Simulation summary

Q: What does r2SCAN meta-GGA give for vacancy-mediated Na diffusion in Ni₂Al₃ [P-3m1] (on the Ni sublattice, in a pair with one Ni vacancy) (remark: this method missed its lab check; an upper bound)?
A: The activation energy for diffusion with a frozen-in vacancy concentration is 1.38 eV.

Task: estimate the r2SCAN meta-GGA result for a Zn atom (bonded to 4 O; 3.95 Å from the defect) at interstitial H (charge -1; as H on metal; nearest metals Zn at 1.6 Å, Zn at 1.7 Å, In at 3.1 Å, In at 3.4 Å and Zn at 3.4 Å) in amorphous InGaZnO_x (In/Ga/Zn molar ratio 5/1/6) (remark: such values missed their lab check; a learned potential made the glass; usually not the lowest form at this charge; includes a lasting rearrangement of the glass).
Answer: C_Q (e²qQ/h) of ⁶⁷Zn -22.4 MHz and quadrupole asymmetry parameter η 0.88

Task: estimate the r²SCAN-D4/SMD//B3LYP-D4 result for aqueous-phase Si–H bond breaking induced by NH₂O⁻ in the SiH(GeH₃)₂–H cluster representing SiGe (with 3 extra explicit water molecules and 1 M etchant, via an associative route) (remark: this method missed its lab check).
Answer: complexation free energy at 25 °C (reactant complex minus separated reactants) 26.4 kJ mol⁻¹, ΔG(separated reactants → intermediate adduct) at 25 °C 3.3 kJ mol⁻¹, TS2 free energy referenced to the infinitely separated reactants (Si–H bond rupture and 2-fold H transfer, 25 °C) 64.9 kJ mol⁻¹ and free energy of the product complex with respect to the isolated reactants at 25 °C -51.2 kJ mol⁻¹

Q: What does LAK ΔSCF on r²SCAN geometries give for a metal with a share of the trapped electrons at interstitial H (charge -1; with two electrons trapped on metals) in amorphous In-Zn oxide (In:Zn = 1:5) (remark: not checked against measurements; a learned potential made the glass; most sites may ionize in a larger cell; most sites include a lasting rearrangement of the glass; most sites are probably less stable than at charge +1)?
A: The 1-standard-deviation spread of the In 3d XPS chemical shift over the 14 sites at which that atom is indium is 0.28 eV.

Task: estimate the harmonic transition-state theory on RPBE//rev-vdW-DF2 result for the reaction Al(N(CH3)2)(Cp)* → Al(N(CH3)2)* + (Cp)* on Al/Ru-terminated RuAl(110).
Answer: log10 of the reverse rate constant in s⁻¹ at 300 °C, per site at unit coverages 4.5

Q: What does harmonic transition-state theory on RPBE//rev-vdW-DF2 give for the reaction NiH(tmeda)Cl* → Ni(tmeda)Cl* + H* on Al-terminated NiAl(100) (tmeda: tetramethylethylenediamine)?
A: The log10 of the forward rate constant in s⁻¹ at 200 °C is 8.6, the log10 of the forward rate constant in s⁻¹ at 300 °C is 9.5, the log10 of the forward rate constant in s⁻¹ at 400 °C is 10.1 and the log10 of the reverse rate constant in s⁻¹ at 300 °C, per site at unit coverages is 9.5.

Q: What does HSE06 on r²SCAN geometries give for a hydroxyl's H at interstitial H (charge -1; with two electrons trapped on metals) in amorphous In-Ga oxide (In:Ga = 1:1) (remark: such values missed their lab check, which had only other elements; a learned potential made the glass; some sites may ionize in a larger cell; some sites aren't minima in HSE06; most sites include a lasting rearrangement of the glass; most sites are probably less stable than at charge +1)?
A: The site-averaged ²H quadrupolar coupling magnitude abs(C_Q) over 7 sites with the host O bonded to 3 In is 0.239 MHz and the ²H quadrupole coupling e²qQ/h (C_Q), average magnitude over the 7 sites with the H-bearing O bonded to 1 In and 1 Ga is 0.236 MHz.

Task: estimate the rev-vdW-DF2 result for SiHI₂ adsorbed on the Si-terminated C54-TiSi₂(111) surface precovered with 8.8 Si atoms/nm² (supercell area of 1.36 nm²) (remark: this method missed its lab check on clean surfaces).
Answer: E_form (ref. HI(g), SiH₄(g), H₂(g)) -2.32 eV and shift in adsorption energy vs. the clean surface (positive if weaker) 0.16 eV

Task: estimate the ωB97M-V//ωB97X-D3(BJ) result for the reactant complex of the gas-phase abstraction Sc(Me-amd)Cp2 + OH → Sc(CH3NC(CH2)NCH3)Cp2 + H2O (doublet; Me-amd: N,N'-dimethylacetamidinate) (remark: not checked against measurements).
Answer: ΔH(298 K) relative to separated reactants -26.5 kJ mol⁻¹

Task: estimate the HSE06 hybrid DFT result for Re replacing Al in ScAl₇N₈ [Cm] (ordered alloy, Wyckoff position 2a, coordinated by 4 N at an average distance of 1.91 Å, chemical potentials referenced to the elemental phases) (remark: a hybrid suits this metal reservoir poorly; not checked against measurements).
Answer: defect formation energy ΔHD,q (q = 0, EF = EV) 6.39 eV, defect formation energy ΔHD,q (q = -1, EF = EV) 10.36 eV, defect formation energy ΔHD,q (q = -2, EF = EV) 15.02 eV and defect formation energy ΔHD,q (q = -3, EF = EV) 20.21 eV

Q: What does HSE06 hybrid DFT give for an O vacancy defect in wurtzite beryllium oxide [P6₃mc] (total magnetic moment 1 μB for q = -3 and 0 μB for q = -4, metastable configuration at q = -3) (remark: one charge is never the lowest (negative U); the same atoms are lower as another defect; an unsure charge correction)?
A: The transition level ε(4-/3-) measured from the VBM is 8.67 eV and the transition level ε(4-/3-) measured down from the CBM is 0.89 eV.

Q: What does optB88-vdW//rev-vdW-DF2 give for the reaction Mo(CH2CHCH2)Cp(CO)2* → Mo(cyclo[CCHCHCHCH])(CH2CHCH2)(CO)2* + H* on Mo(321) precovered with 10.8 NH per nm² (supercell area of 1.67 nm²) (remark: the same calculation in rev-vdW-DF2 missed its lab check on clean surfaces' barriers; the barrier may be far too high, as the top wasn't joined to the reactant; any barrier to entering the layer is left out; no saddle, as the path falls straight to the products)?
A: The barrier along the proposed path, relative to the gas-phase reactant is -0.11 eV.

Q: What does optB88-vdW//rev-vdW-DF2 give for the reaction HI* → H* + I* on Ru(0001) precovered with 1.9 chd per nm² (1.59 nm² cell, chd: 1,3-cyclohexadiene) (remark: the same calculation in rev-vdW-DF2 missed its lab check on clean surfaces' barriers; any barrier to entering the layer is left out; the saddle is mainly another motion than the bond's breaking; the top lies below the separated reactants or products)?
A: The ETS relative to the gas-phase reactant is -0.77 eV.

Q: What does HSE06 hybrid DFT give for a Be–Be defect pair (Be(B)–Be(B)) in hexagonal boron nitride (at the measured lattice, charge -1, spin 1/2, about C2 symmetry, nucleus: B with 3 N at 1.41 to 1.47 Å, 3.86 Å from the atom with the most spin, mean of 2 alike)?
A: The CQ(¹¹B) is 3.69 MHz, the η is 0.22, the integrated spin magnetization in the atom's Voronoi volume is 0.003 electrons, the atomic s spin population ρs (PAW sphere) is 0.001 electrons and the local p-channel spin population (PAW-sphere projection) is 0.002 electrons.

Q: What does r²SCAN+rVV10//rev-vdW-DF2 give for surface-bound Ir(CH₃C(O)CHC(CH₂)O)(C₂H₄)₂ on iridium (100) (remark: the same calculation in rev-vdW-DF2 missed its lab check; a bond is so stretched that an adsorbate may be little more than its pieces)?
A: The E_form using solid Ir and CH₄, H₂O and H₂ gases as references is 7.13 eV.

Task: estimate the DD-PBE0 on HSE06 geometries result for a Ca–Ge defect pair (Ca(Ga)–Ge(Ga)) in wurtzite gallium nitride (defect charge +1, electron spin 1/2, point symmetry ~C1).
Answer: net unpaired spin on all calcium atoms combined 0.04 electrons, net unpaired spin on all gallium atoms combined -0.02 electrons, net unpaired spin on all germanium atoms combined 0.00 electrons and net unpaired spin on all nitrogen atoms combined 0.98 electrons

Q: What does rev-vdW-DF2 give for the dissociation of adsorbed SiC(CH₃)(NCH₃)₂ into adsorbed N,N'-dimethylacetamidinate and Si on Co(0001) (Me-amd: N,N'-dimethylacetamidinate) (remark: this method missed its lab check; no saddle was found on the path)?
A: The barrier along the proposed path, relative to the adsorbed reactant is 0.00 eV.

Task: estimate the LAK with a full core hole on r²SCAN geometries result for an O atom (of a hydroxyl; neighbours In at 2.10 Å (which has 6 O), In at 2.12 Å (6 O); H at 0.982 Å; 0.98 Å from the defect) at interstitial H (charge +1; as a hydroxyl; nearest metals In at 2.5 Å, In at 2.5 Å, In at 2.6 Å, In at 2.9 Å and Ga at 3.0 Å) in non-crystalline In-Ga oxide of metal composition In:Ga = 2:1 (broadened by 1 eV, energy scale aligned to the experimental peak of ZnO) (remark: such values missed their lab check; a learned potential made the glass).
Answer: oxygen K-edge photoabsorption onset (defined by σ reaching 0.25 Mb) 533.22 eV, intensity-weighted mean energy of the O K-edge absorption (528–548 eV) 539.50 eV, energy position of peak 1 of 3 in the O K-edge X-ray absorption near-edge structure 537.4 eV, E_peak (O K-edge XAS, 2nd of 3 peaks) 541.8 eV and O K-edge absorption peak energy (3rd of 3 peaks) 546.7 eV

Task: estimate the r²SCAN+rVV10 result for a Cl atom (bonded to Si, and to Si of the surface; Cl-Si 2.22 Å, Cl-surface Si 2.25 Å; one of 2 alike) of intact adsorbed SiHCl3 on pristine β-Si₃N₄(0001) (at a coverage of 0.67/nm²) (remark: the surface is metastable, as it has a lower form; at best metastable, as a reacted form is lower).
Answer: height z (z = 0 at the top heavy atom of the adsorbate-free surface) 1.5 Å

Q: What does r2SCAN meta-GGA give for an O atom (bonded to 2 Ga and 1 Zn; 3.32 Å from the defect) at an O vacancy holding two H (charge +2; as one H on metal and a hydroxyl; the missing O was bonded to 2 Ga and 1 Zn; nearest metals Ga at 1.9 Å, Ga at 1.9 Å, Ga at 3.5 Å, Zn at 3.8 Å and Ga at 3.8 Å) in non-crystalline Ga-Zn oxide of metal composition Ga:Zn = 1:1 (remark: such values missed their lab check; a learned potential made the glass; includes a lasting rearrangement of the glass; the sign means little, as η is near 1)?
A: The C_Q(¹⁷O) is -5.13 MHz and the quadrupole asymmetry parameter η is 0.94.

Q: What does r2SCAN meta-GGA give for an O atom (neighbours Zn at 1.84 Å (which has 4 O), Zn at 1.98 Å (4 O), Zn at 1.99 Å (4 O), Zn at 2.09 Å (4 O)) in non-crystalline Ga-Zn oxide of metal composition Ga:Zn = 1:5 (quenched, defect-free, sample ID 5) (remark: not checked against measurements; a learned potential made the glass)?
A: The O 1s XPS binding energy shift (initial-state approximation) referenced to the mean of all O sites in the defect-free film is -0.05 eV.

Task: estimate the rev-vdW-DF2 result for the band of the symmetric Si-H stretch of SiH3 bonded to Si (one mode per cell) at the reacting site after the step SiH3CH3(g) → SiH3* + CH3* (at the two atoms of one dimer (bare Si and bare Si)) on otherwise H-passivated Si(001)-(2×1) surface (2.4 nm² surface cell) (remark: the product may have lower forms).
Answer: average length of the stretching bonds 1.498 Å

Q: What does HSE06 on r²SCAN+rVV10 geometries give for orthorhombic Pca2_1 HfO₂ with La and Si on 12.5% and 6.25% of the cation sites and compensating V_O on 3.12% of the O sites (zero stress, single Hf₂₆La₄Si₂O₆₂ SQS, lowest-energy unconstrained switching path found, 32 f.u. reversed) (remark: not checked against measurements; its saddle is one of uniform reversal)?
A: The polarization switching barrier is 50.8 meV per formula unit.

Q: What does rev-vdW-DF2 give for the reaction HI* → H* + I* on Si-terminated TaSi₂(10-12) precovered with 7.9 Si per nm² (supercell area of 1.53 nm²)?
A: The I-H bond length in the transition state (breaking bond) is 1.89 Å, the magnitude of the TS imaginary frequency with the slab atoms held fixed is 51 1/cm, the net Bader charge of the adsorbate at the transition state is -0.30 e and the zero-point vibrational energy correction to the forward reaction barrier is -0.04 eV.

Q: What does ωB97M-V/SMD//B3LYP-D4 give for the aqueous cleavage of the Si-H bond of Si-H at a corner of a ten-atom cage cut from silicon and capped with H, as on a (111) face (a cluster model of silicon) by acid hydrolysis with H3O⁺ (3 extra explicit H2O, [etchant] = 1 M, direct route, no adduct) (remark: this method missed its lab check; probably too high, as the hydronium must stay beside the bond)?
A: The complexation free energy at 25 °C (reactant complex minus separated reactants) is 32.0 kJ mol⁻¹, the Gibbs energy of the activated complex minus that of the isolated reactants at 25 °C (Si–O formation and Si–H rupture with 2-fold hydrogen transfer) is 188.9 kJ mol⁻¹ and the free energy of the product complex with respect to the isolated reactants at 25 °C is -0.6 kJ mol⁻¹.

Q: What does r²SCAN with HSE06 band edges give for a B interstitial defect in cubic gallium phosphide (at the chemical-potential limit giving the lowest formation energy, Δμ(B) = -0.2 eV (elemental reference)) (remark: a lower state may be missing; not checked against measurements)?
A: The defect formation energy ΔHD,q (q = -3, EF = EV) is 10.77 eV and the midgap formation energy is 4.28 eV.

Task: estimate the ωB97M-V//ωB97X-D3(BJ) result for the gas-phase protolysis AlF3 + CH3C(O)OH → Al(CH3C(O)O)F2 + HF (remark: this method missed its lab check on activation energies; the saddle lies below the separated products).
Answer: ΔH‡(298 K) relative to separated reactants on the singlet surface -59.4 kJ mol⁻¹

Q: What does PBEsol on HSE06 geometries give for a Ge–Ge defect pair (Ge(Zr)–Ge(Zr)) in monoclinic zirconia [P2₁/c] (charge -1, spin 1/2, about C1 symmetry, nucleus: O with 1 Ge at 1.87 Å and 2 Zr at 2.09 to 2.11 Å, 1.87 Å from the atom with the most spin) (remark: this charge is never the stable one)?
A: The ¹⁷O hyperfine coupling (Axx + Ayy + Azz)/3 is -16.6 MHz, the anisotropic ¹⁷O hyperfine coupling constant b (A∥ = a + 2b) is -9.39 MHz, the eQV_zz/h at the ¹⁷O nucleus is -2.86 MHz and the integrated spin magnetization in the atom's Voronoi volume is 0.059 electrons.

Task: estimate the HSE06 on r²SCAN geometries result for a Ga atom (bonded to 4 O; 3.29 Å from the defect) at interstitial H (charge -1; as H on metal; nearest metals Ga at 1.6 Å, Ga at 2.3 Å, Ga at 2.4 Å, Ga at 2.8 Å and Ga at 3.0 Å) in non-crystalline In-Ga oxide of metal composition In:Ga = 1:5 (remark: such values missed their lab check; a learned potential made the glass; usually not the lowest form at this charge).
Answer: ⁷¹Ga quadrupolar coupling constant C_Q 25.7 MHz

Task: estimate the r²SCAN + T-matrix and Boltzmann transport result for interstitial Ta in zinc-blende GaAs [F-43m] (charge +2, 3 unpaired electrons, no free-carrier scattering, 1e20 defects/cm³) (remark: this method missed its lab check on dopants that give free carriers; the defect's scattering is probably a little low; leaves out scattering by the defect's spin or reorientation).
Answer: phonon thermal conductivity at 300 K with mean free paths limited to 20 nm by boundary scattering 4.96 W/mK, phonon thermal conductivity at 300 K with mean free paths limited to 100 nm by boundary scattering 9.07 W/mK and phonon thermal conductivity at 300 K with mean free paths limited to 1000 nm by boundary scattering 14.7 W/mK

Task: estimate the DD-RSH-CAM result for Ni replacing Mg in Mg₃CdTe₄ [P-43m] (ordered phase of the alloy).
Answer: shortest Ni–Te bond length, q = 0 2.70 Å, magnitude of the Ni displacement from its lattice site for defect charge 0 0.10 Å, shortest Ni–Te bond length, q = -1 2.66 Å and magnitude of the Ni displacement from its lattice site for defect charge -1 0.02 Å

Q: What does r²SCAN+rVV10 give for the reaction H2(g) + Cl* → H* + HCl(g) (exchange with a surface group; the molecule's H atom bonds to the surface group's Cl atom, and the rest of the molecule stays on the surface) at a surface In atom on InN (10-10) surface, otherwise clean (neighbouring N site occupied by H, cell area 1.61 nm²) (remark: not checked against measurements)?
A: The precursor-state adsorption energy before reaction (negative = bound) is -0.16 eV, the reaction energy after desorption of the gaseous product, relative to the separated reactants is 1.31 eV, the reaction energy ΔE, separated reactants → adsorbed products (before desorption) is 1.03 eV and the desorption energy E_des (gaseous product) is 0.28 eV.